## TiTa2Si6 in C222
PET-MAD-S 1.6 (machine-learned potential) results
shear modulus (VRH average): 133.6 GPa
E_Hill: 311.3 GPa
Hill-averaged Poisson ratio: 0.165
isotropic aggregate VP: 6.633 km s⁻¹
transverse elastic wave velocity in the polycrystal: 4.202 km s⁻¹
θD from the mean sound velocity: 569.6 K

## Al₅GaAs₂P₄ in Pm
PET-OMAD-S (machine-learned potential) results
shear modulus (VRH average): 40.22 GPa
E_Hill: 102.7 GPa
ω_max(Γ) of the simulation cell: 443.6 cm^-1
mixing enthalpy with respect to Pmm2 GaAl₅As₆ and Pmm2 GaAl₅P₆: 3.095 meV atom⁻¹

## Al₄As₃Sb in Pmm2
PBEsol results
shear modulus (VRH average): 36.25 GPa
E_Hill: 92.06 GPa
Hill-averaged Poisson ratio: 0.270
HV (empirical estimate): 5.474 GPa
isotropic aggregate VP: 5.455 km s⁻¹
transverse elastic wave velocity in the polycrystal: 3.062 km s⁻¹

## HgCd₂Se₂S in P3m1
PET-OMat-S (machine-learned potential) results
shear modulus (VRH average): 15.53 GPa
E_Hill: 41.83 GPa
elastic constant C11: 71.06 GPa
elastic constant C12: 34.66 GPa
elastic constant C13: 30.47 GPa
elastic constant C33: 75.66 GPa